Simulation summary

Crystal  Symmetry  Case  Theory  Remark  Result
akimotoite (magnesium metasilicate)  -  under 2.5 GPa  rSCAN  doubtful  hole effective mass m_h* harmonically averaged over directions 2.353 m_0
Sc3C2F  P-3m1  -  PBEsol  doubtful  hole effective mass m_h* harmonically averaged over directions 0.336 m_0
InGa3Al2N6  Cm  +1% uniaxial strain along [010]  PBE  -  hole effective mass m_h* harmonically averaged over directions 0.480 m_0; strain energy 0.950 meV per atom; longitudinal stress in uniaxial tension (+) or compression (−) 2.532 GPa
HfSnS4  Pc  -  SCAN  -  hole effective mass m_h* harmonically averaged over directions 0.597 m_0